Simulation summary

With DFT (PBEsol), we obtain for K₂BiNbO₆ (Pmm2, No. 25) (in the unit cell of K₂TaNbO₆) an electronic DOS in a window of about ±0.2 eV centered on the Fermi energy of 0.126 states/eV per atom. With LAK, we obtain for BiMn2VO7 (Cm) (+1% biaxial strain in the (001) plane) a m_e* of 0.97 mₑ.